Calculated properties

Within PBEsol, CsOsF6 [R-3m] is found to have a wavenumber of the lowest-lying optical phonon at the Brillouin zone centre (negative if imaginary) of -28.82 1/cm.